First-principles data

the gas-phase dissociation Ti(OMe)4(OMe2) → Ti(OMe)4 + Me2O was studied in ωB97M-V//ωB97X-D3(BJ) (remark: not checked against measurements), where its BDE at 0 K equals 0.38 eV.
Within ωB97M-V//ωB97X-D3(BJ), the gas-phase dissociation Mg(EtCp)(OH) → Mg(EtCp) + OH (remark: not checked against measurements) is found to have a BDE at 0 K of 4.73 eV.